Calculated properties

Task: estimate the at 0 K, r2SCAN+rVV10 result for cubic Rb₃SbO₃ (P2₁3).
Answer: largest clamped Pockels coefficient r 0.10 pm/V, largest clamped n³r 0.50 pm/V and clamped n³r over the permittivity along the field in the best direction 0.07 pm/V

Task: estimate the at 0 K, r2SCAN result for monoclinic Sc₃O₃(BO₃) (Cm).
Answer: largest clamped Pockels coefficient r 4.41 pm/V, clamped n³r in the best direction 31.5 pm/V and largest clamped n³r over the permittivity along the field 2.56 pm/V

Task: estimate the at 0 K, r2SCAN result for monoclinic SrSn₃S₄ (Pm).
Answer: largest clamped Pockels coefficient r 13.12 pm/V, largest clamped n³r over the permittivity along the field 9.87 pm/V and clamped n³r in the best direction 383.5 pm/V

Q: What does at 0 K, r2SCAN give for orthorhombic Cd₂ZnS₃ (Imm2)?
A: The largest clamped Pockels coefficient r is 3.31 pm/V, the largest clamped n³r over the permittivity along the field is 4.77 pm/V and the clamped n³r in the best direction is 43.0 pm/V.

Task: estimate the at 0 K, r2SCAN result for AlSb (F-43m).
Answer: largest clamped Pockels coefficient r 2.21 pm/V, clamped n³r over the permittivity along the field in the best direction 6.24 pm/V and largest clamped n³r 71.9 pm/V

Q: What does at 0 K, r2SCAN give for cubic Ag₄(SeO₄)Te (P2₁3)?
A: The largest clamped Pockels coefficient r is 2.32 pm/V, the clamped n³r over the permittivity along the field in the best direction is 3.68 pm/V and the largest clamped n³r is 41.2 pm/V.

Q: What does at 0 K, r2SCAN+rVV10 give for hexagonal Pb(SeH)I (P6₃mc)?
A: The largest clamped Pockels coefficient r is 15.34 pm/V, the largest clamped n³r is 193.9 pm/V and the clamped n³r over the permittivity along the field in the best direction is 11.42 pm/V.

Task: estimate the at 0 K, r2SCAN result for chalcopyrite BeSnAs2 (I-42d).
Answer: largest clamped Pockels coefficient r 1.38 pm/V, clamped n³r over the permittivity along the field in the best direction 4.20 pm/V and largest clamped n³r 55.3 pm/V

Task: estimate the at 0 K, r2SCAN+rVV10 result for wurtz-stannite Li₂CdGeO₄.
Answer: largest clamped Pockels coefficient r 1.55 pm/V, clamped n³r in the best direction 9.5 pm/V and largest clamped n³r over the permittivity along the field 1.24 pm/V

Q: What does at 0 K, r2SCAN give for defect chalcopyrite ZnGa₂Te₄?
A: The largest clamped Pockels coefficient r is 6.04 pm/V, the largest clamped n³r over the permittivity along the field is 13.93 pm/V and the clamped n³r in the best direction is 161.3 pm/V.

Q: What does at 0 K, the Pockels tensor give for monoclinic In₂Se₅ (C2/m)?
A: The largest clamped Pockels coefficient r is 0.00 pm/V, the clamped n³r over the permittivity along the field in the best direction is 0.00 pm/V and the largest clamped n³r is 0.00 pm/V.

Q: What does at 0 K, r2SCAN give for tetragonal AgAlSiTe₄ (I4̄)?
A: The largest clamped Pockels coefficient r is 5.93 pm/V, the largest clamped n³r over the permittivity along the field is 14.31 pm/V and the clamped n³r in the best direction is 145.4 pm/V.